Crystal; Space group; System; Method; Remark; Result
m-HfO2; -; pair made of an O monovacancy and a substitutional Y impurity at the Hf site, 3-fold Hf-coordinated O site, mean distance 2.08 Å, total magnetic moment 0 μB for q = +1 and 1 μB for q = 0, metastable configuration for q = 0; DD-r2SCAN; -; "total mass-weighted distortion ΔQ (+1/0) 3.42 amu^½ Å; max. atomic displacement, +1/0 0.28 Å"
alpha-quartz SiO2; P3221, no. 154; pair made of an O monovacancy and a substitutional C impurity at the O site, spin magnetic moments of 1 and 0 μB in charge states -1 and -2, respectively; HSE; such barriers missed their lab check, and real ones can be far lower; "classical electron capture barrier at charge -1 from the configuration coordinate diagram 0.00 eV; Marcus activation energy for electron capture by the defect in charge state -1 0.00 eV"
initially clean Mo(100) with 7.6 N atoms added per nm²; -; recoil ejection of Mo from the surface, θ = 0° kick along the outward normal to Mo, 7.991 eV, anchored by 9 Mo-Mo and 4 Mo-N bonds, 0.35 Å below the highest atom, 0.79 nm² cell, 0 K, single trajectory; r2SCAN molecular dynamics; -; "force pulling the Mo atom back toward the surface at 155.66 fs 0.43 eV/Å; force pulling the Mo atom back toward the surface at 197.76 fs 0.24 eV/Å"
Ru; P63/mmc, no. 194; (0001) cleavage through a layer of substitutional Y on Ru sites, Y coverage 3.95 atoms nm⁻² or 1 per 4 primitive 1×1 cells, no net cell charge, cleavage through a 2.13 Å interlayer gap; PBEsol on rescaled r2SCAN geometries; not checked against measurements; relaxed cleavage energy (sum over both faces) 4.31 J m-2
amorphous oxide of In and Zn in the atomic ratio 1:2; -; "O atom (bonded to 1 In and 3 Zn; 3.95 Å from the defect) at an O vacancy with one H 2.9 Å away (charge -1; as H on metal; the missing O was bonded to 1 In and 3 Zn; the metals nearest to the vacant site are Zn at 1.5 Å, Zn at 1.6 Å, Zn at 1.9 Å, In at 2.7 Å and In at 2.9 Å)"; HSE06 on r2SCAN geometries; "such values missed their lab check; a learned potential made the glass; metals trap two of the electrons, and in HSE06 such forms are almost never as stable as charge +1"; oxygen-17 quadrupolar coupling C_Q 1.70 MHz
4H-SiC; -; pair made of antisite Si on the C sublattice and a substitutional Sc impurity at the Si site, 4H polytype, charge +3, Cs symmetry, local vibrational mode: the highest of 3, mostly of atoms other than the defect's Si, in a phonon gap; HSE06 at r2SCAN's lattice; its lab check passed, but had no case like this; harmonic vibrational frequency 704 cm-1
dissociation of adsorbed H2O into adsorbed OH and H on the Rh(211) surface precovered with 1.7 MeCp ligands per nm²; -; slab cell with a surface area of 1.78 nm²; rev-vdW-DF2; "this method missed its lab check on clean surfaces' barriers; the layer has a lower arrangement that the search missed; counts from the reactant's rearranged layer; the clean surface's cell may differ in width"; change in transition-state energy from the clean surface, with both energies relative to the gas 0.09 eV
ZrO2; P42/nmc; tetragonal structure, in tension along [110], other stresses relaxed; r²SCAN; past the first instability in r2SCAN; "true tensile stress at 35% strain 89.1 GPa; true tensile stress at 37.5% strain 91.7 GPa; true tensile stress at 40% strain 93.6 GPa; true tensile stress at 42.5% strain 95.4 GPa; true tensile stress at 45% strain 96.1 GPa; true tensile stress at 47.5% strain 97.1 GPa"